Computed values

According to DFT (PBEsol), CuAu-ordered InGaSb2 (space group P-4m2) (-1.6% uniaxial strain along [100]) has a volume of 31 Å3/atom.